DFT results

HSE06 hybrid DFT run on SnCdSiO5 (space group C2/c), pressurized to 8 GPa finished: longest Si–neighbour distance in the first coordination sphere = 1.626 Å, relative change in volume ΔV/V0 = -6.702 %